bare Ru(10-10), reaction MoO2Cl2 → MoO2Cl* + Cl* at a full inhibitor layer of (dimethylamino)trimethylsilane (bound by SiMe3(NMe2) → SiC5H14N* + ½ H2; 2.2 per nm²), 0.92 nm² cell, gas at 10 Pa by transition-state theory on r2SCAN+rVV10 (remark: not checked against measurements; r2SCAN+rVV10's magnetism here may be an artefact; the product can fall back, so it assumes a further step that takes 1 s; with estimated vibrations) -> log10 of net reaction events per site per second at 250 °C, disregarding competing reactions 0.1, log10 of net reaction events per site per second at 400 °C, disregarding competing reactions 0.0, log10 of net reaction events per site per second at 550 °C, disregarding competing reactions 0.0